| Formula | Functional | Remark | Ea from the adsorbed reactant [eV] |
|---|---|---|---|
| elementary step Ru(CH3)* + * → Ru* + CH3* on Ru(0001) | rev-vdW-DF2 | this method missed its lab check | 0.56 |
| CHCO(ads) → CHC(ads) + O(ads) on the Mo(321) surface | optB88-vdW//rev-vdW-DF2 | the same calculation in rev-vdW-DF2 missed its lab check | 0.35 |